[DFT-r2SCAN] Al on Si's site with added H near the interface of nitrided SiO2 on the polar faces of 4H-SiC, 3.1 Å into the 4H-SiC from interface 1, the Si face, (0001), of 4H-SiC against nitrided SiO2 (remark: one site in one model; not checked against measurements): passivation energy E_pass vs. H2 molecules at EF = Ev + Eg/2 of 4H-SiC (exothermic if negative) = 0.62 eV